{"formula": "Ag2NiSn", "sg": "F-43m", "case": "-0.5% uniaxial strain along [001]", "xc": "PET-MAD-S 1.6 (machine-learned potential)", "volume per atom [Å^3/atom]": 16}
{"formula": "CdCrSeTe", "sg": "R3m", "xc": "PET-OMat-S (machine-learned potential)", "elastic stiffness constant C44 [GPa]": 7.45, "Poisson's ratio νH in the Hill approximation": 0.398, "isotropic aggregate VP [km s⁻¹]": 3.181, "S-wave velocity of the polycrystalline material [km s⁻¹]": 1.310, "θD from elastic constants [K]": 142.5}